DFT results

MgCd4Cl10 [R-3m, rhombohedral] by r²SCAN -> electronic part of the relative permittivity at the r²SCAN level 3.17
CsAlSe2 [C2/c, monoclinic] by r²SCAN -> electronic part of the relative permittivity at the r²SCAN level 3.63
LiOH [P4/nmm, tetragonal] by r²SCAN -> electronic part of the relative permittivity at the r²SCAN level 2.23
LiYTiO4 [Pnma] by r²SCAN -> electronic part of the relative permittivity at the r²SCAN level 3.54